Simulation summary

formula, space group, method, energy relative to the composition-weighted average of ZnS and HgS in their F-43m forms [meV per atom]
HgZn3S4, #215, Stillinger-Weber (force field), 9.134
Hg3ZnS4, #215, SCAN+rVV10, 11.29